Computed values

Mn2CoInC (space group P4/mmm) by r2SCAN -> colour CIELAB (L*) 69, colour CIELAB (a*) 5, colour CIELAB (b*) -1, colour CIELAB (C*) 5
AgAu2Sn6 (space group C2/m, monoclinic) by r2SCAN -> colour CIELAB (L*) 88, colour CIELAB (a*) -1, colour CIELAB (b*) 1, colour CIELAB (C*) 1
Hf4Zn2In5 (space group P2/m, monoclinic) by r2SCAN -> colour CIELAB (L*) 78, colour CIELAB (a*) 0.00, colour CIELAB (b*) 1, colour CIELAB (C*) 1
Ta2Te (space group P4/nmm, tetragonal) by r²SCAN+rVV10 -> colour CIELAB (L*) 76, colour CIELAB (a*) 2, colour CIELAB (b*) 5, colour CIELAB (C*) 5